DFT results

Q: What does DFT-r2SCAN give for Ba2MgSn [Fm-3m]?
A: The ε′(633 nm) is 2.8 and the imaginary part of the dielectric constant at a wavelength of 633 nm is 23.

Task: estimate the DFT-r2SCAN result for Mo₁₂Al₃Si [Pmmm, No. 47].
Answer: ε′(633 nm) 4.2 and imaginary part of the dielectric constant at a wavelength of 633 nm 32

Q: What does DFT-r2SCAN give for Al [Pm3̄n, No. 223]?
A: The ε′(633 nm) is -58 and the imaginary part of the dielectric constant at a wavelength of 633 nm is 18.

Task: estimate the DFT-r2SCAN result for Hf4BiSbAs2 [P-6m2].
Answer: ε′(633 nm) 5.6 and imaginary part of the dielectric constant at a wavelength of 633 nm 16

Task: estimate the DFT-r2SCAN result for Mg₃Ag₄ [I4/mmm, No. 139].
Answer: ε′(633 nm) -14 and imaginary part of the dielectric constant at a wavelength of 633 nm 13

Q: What does DFT-r2SCAN give for Ti₄CuZnC₂ [P6̄m2, No. 187]?
A: The ε′(633 nm) is 3.0 and the imaginary part of the dielectric constant at a wavelength of 633 nm is 11.

Q: What does DFT-r2SCAN give for La₆Mg₂CoN [I4/m, No. 87]?
A: The ε′(633 nm) is -1.7 and the imaginary part of the dielectric constant at a wavelength of 633 nm is 16.

Q: What does DFT-r2SCAN give for BaPdCuSn₂ [P4/nmm, No. 129]?
A: The ε′(633 nm) is -9.2 and the imaginary part of the dielectric constant at a wavelength of 633 nm is 12.

Q: What does DFT-r2SCAN give for Cr₂PdC [R3m, No. 160]?
A: The ε′(633 nm) is -2.0 and the imaginary part of the dielectric constant at a wavelength of 633 nm is 21.

Q: What does DFT-r2SCAN give for VWCr [I4mm, No. 107]?
A: The ε′(633 nm) is 3.6 and the imaginary part of the dielectric constant at a wavelength of 633 nm is 28.

Q: What does DFT-r2SCAN give for LaIrGe [I4₁md, No. 109]?
A: The ε′(633 nm) is 4.7 and the imaginary part of the dielectric constant at a wavelength of 633 nm is 23.

Q: What does DFT-r2SCAN give for Mn3Co [I4/mmm]?
A: The ε′(633 nm) is 9.7 and the imaginary part of the dielectric constant at a wavelength of 633 nm is 24.

Task: estimate the DFT-r2SCAN result for YZnGa [P6₃/mmc, No. 194].
Answer: ε′(633 nm) -4.8 and imaginary part of the dielectric constant at a wavelength of 633 nm 12

Q: What does DFT-r2SCAN give for Nb₄Sn₂CN [P3̄m1, No. 164]?
A: The ε′(633 nm) is -5.3 and the imaginary part of the dielectric constant at a wavelength of 633 nm is 17.

Task: estimate the DFT-r2SCAN result for PrAuGe [P6₃mc, No. 186].
Answer: ε′(633 nm) -4.8 and imaginary part of the dielectric constant at a wavelength of 633 nm 19

Task: estimate the DFT-r2SCAN result for NiPd₂Au [R3̄m, No. 166].
Answer: ε′(633 nm) -11 and imaginary part of the dielectric constant at a wavelength of 633 nm 21